Computed values

1. In2Sn (P63/mmc): MACE-MPA-0 (machine-learned potential) volume 27 A^3/atom
2. V2Sn (I4/mmm, No. 139): GAM (remark: without LO-TO splitting) ω_max(Γ) 299 cm^-1
3. Nb4Cu3 (P6/mmm, No. 191): HSE (remark: without LO-TO splitting) ω_max(Γ) 282 cm^-1
4. RhCu3 (P-6m2): HISS+SOC calculated E_gap 0.0 eV